Computed values

Nb-doped WSe₂ (10^19.8 cm⁻³) grown at 600 °C with an anion share of 0.1 | Our DFT code (r²SCAN) | log₁₀(p/cm⁻³): 19.80 | acceptor depth: 0.0823 eV | supersaturation (μ − μ_sat): -0.353 eV
4H-SiC:Al,Sn ([Al] = 10^17.5 cm⁻³, [Sn] = 10^17.2 cm⁻³, growth temperature 1950 °C, anion share 1) | Our DFT code (r²SCAN) | log₁₀(p/cm⁻³): 17.09 | compensating charge density (log10 of the value in cm⁻³): 12.62 | log10 of the solubility limit in cm⁻³: 20.42 | supersaturation (μ − μ_sat): 0.0458 eV
Ge, doped with 10^19.6 cm⁻³ Ga, grown at 750 °C | VASP (PBEsol) | log₁₀(p/cm⁻³): 19.60 | acceptor depth: 0.00790 eV | supersaturation (μ − μ_sat): -0.766 eV
B-doped 4H-SiC (10^16.1 cm⁻³) grown at 1600 °C with an anion share of 1 | VASP (PBEsol) | log₁₀(p/cm⁻³): 16.00 | acceptor depth: 0.160 eV | log10 of the solubility limit in cm⁻³: 19.30 | supersaturation (μ − μ_sat): -1.35 eV
CdTe, doped with 10^20.7 cm⁻³ Na, grown at 1000 °C with anion share 1 | VASP (PBEsol with hybrid band edges) | log₁₀(p/cm⁻³): 17.48 | compensating charge density (log10 of the value in cm⁻³): 19.94
GaAs with a GaP content of 40% and beryllium doping of 10^18.5 cm⁻³, for a growth temperature of 1000 °C and an anion share of 0.25 | VASP (PBEsol with hybrid band edges) | log₁₀(p/cm⁻³): 18.50 | compensating charge density (log10 of the value in cm⁻³): 14.44 | supersaturation (μ − μ_sat): -0.683 eV
MoS2, doped with 10^20.55 cm⁻³ Nb, grown at 1100 °C with anion share 0.8 | HSE06 defect energies with mass action | log₁₀(p/cm⁻³): 20.55 | supersaturation (μ − μ_sat): -0.0650 eV
K-doped SnS (10^16.3 cm⁻³) grown at 300 °C with an anion share of 1 | VASP (PBEsol with hybrid band edges) | log₁₀(p/cm⁻³): 18.29 | acceptor depth: 0.00140 eV | log10 of the solubility limit in cm⁻³: 18.72 | supersaturation (μ − μ_sat): -0.325 eV
675 °C-annealed MoS₂ with a WS₂ content of 25% and tantalum doping of 10^18.5 cm⁻³ (growth conditions: 800 °C, anion share 0.6, 10^−4 bar hydrogen) | Our DFT code (r²SCAN) (remark: hydrogen from H2 or its compound with the anion, whichever gives it the lower chemical potential) | log₁₀(p/cm⁻³): 18.00 | log10 of the solubility limit in cm⁻³: 20.66 | supersaturation (μ − μ_sat): -1.01 eV
Na-doped SnSe (10^19.6 cm⁻³) grown at 625 °C with an anion share of 0.3 | VASP (PBEsol with hybrid band edges) | log₁₀(p/cm⁻³): 19.59 | compensating charge density (log10 of the value in cm⁻³): 17.72 | log10 of the solubility limit in cm⁻³: 20.08 | supersaturation (μ − μ_sat): -0.173 eV
S-doped CuI (10^16.5 cm⁻³) grown at 340 °C with an anion share of 0.75 | VASP (PBEsol with hybrid band edges) | log₁₀(p/cm⁻³): 19.11 | acceptor depth: 0.327 eV | compensating charge density (log10 of the value in cm⁻³): 18.04 | log10 of the solubility limit in cm⁻³: 18.29 | supersaturation (μ − μ_sat): -0.110 eV
4H polytype of SiC containing 10^19.55 Al dopant atoms/cm³ after growth at 1950 °C in a 10^−1 bar hydrogen ambient with anion share 0.5 | Our DFT code (r²SCAN) (remark: hydrogen from H2 or its compound with the anion, whichever gives it the lower chemical potential) | log₁₀(p/cm⁻³): 18.81 | acceptor depth: 0.160 eV | compensating charge density (log10 of the value in cm⁻³): 14.57 | supersaturation (μ − μ_sat): -0.727 eV
InSe with a GaSe content of 20% and cadmium doping of 10^20.2 cm⁻³, for a growth temperature of 650 °C and an anion share of 0.6 | Our DFT code (r²SCAN) | log₁₀(p/cm⁻³): 18.77 | compensating charge density (log10 of the value in cm⁻³): 19.78 | log10 of the solubility limit in cm⁻³: 18.13 | supersaturation (μ − μ_sat): 0.441 eV
magnesium-doped CuAlO₂ with a dopant concentration of 10^20.1 cm⁻³, annealed at 500 °C after growth at 650 °C, an anion share of 1, a copper share of 0.5 and a hydrogen partial pressure of 10^−2 bar | Our DFT code (r²SCAN) (remark: hydrogen from H2 or its compound with the anion, whichever gives it the lower chemical potential) | log₁₀(p/cm⁻³): 18.18 | log10 of the solubility limit in cm⁻³: 21.29 | supersaturation (μ − μ_sat): -0.422 eV
Nb-doped WS₂ (10^20.7 cm⁻³) grown at 800 °C with an anion share of 0.7 | Our DFT code (r²SCAN) | log₁₀(p/cm⁻³): 20.70 | supersaturation (μ − μ_sat): 0.0628 eV
Be-doped AlAs (10^19.5 cm⁻³) grown at 550 °C with an anion share of 0.8 | VASP (PBEsol) | log₁₀(p/cm⁻³): 19.50 | acceptor depth: 0.0578 eV | supersaturation (μ − μ_sat): -0.0122 eV